Calculated properties

At the DFT-r2SCAN level, ScNbBe2C2 in P-6m2 shows an average volume per atom of 9.7 Å3/atom.
At the DFT-r2SCAN level, tetragonal Pd₃Be₅ in P4/mmm shows a density ρ of 7.22 g/cm^3, a decomposition energy (negative if stable) of 58 meV atom⁻¹, a cohesive energy of the solid of 4.33 eV atom⁻¹ and a DOS at E_F of 0.30 per eV per atom.
At the r2SCAN, of the electrons alone, at long wavelengths level, orthorhombic LiCa₂AsO in Ima2 shows a refractive index n of 2.571 and a birefringence δ of 0.090.
At the r2SCAN+D4 level, WMoS4 in P-6m2 shows a net magnetization of 0.00 Bohr magnetons per atom.
At the DFT-r2SCAN level, monoclinic Ba₂AuO₃ in C2/m shows an effective mass of electrons of 0.58 m_e.
At the DFT-r2SCAN level, orthorhombic Rb₃KPd₂O₄ in Pmm2 shows an average volume per atom of 17.5 Å3/atom.
At the DFT-r2SCAN level, hexagonal CsW₃O₉ in P6/mmm shows a net magnetization of 0.00 Bohr magnetons per atom.
At the DFT-r2SCAN level, hexagonal LaIrGe in P-6m2 shows a density ρ of 9.88 g/cm^3, a decomposition energy (negative if stable) of 74 meV atom⁻¹, a cohesive energy of the solid of 5.85 eV atom⁻¹ and a DOS at E_F of 0.93 per eV per atom.